Calculated properties

Neutral In on the Cr site in rhombohedral InCrO3 in R-3, rhombohedral (relative to the pure elements, supercell of 40 atoms) was studied in DFT (PBEsol), where its formation energy equals 1.10 eV.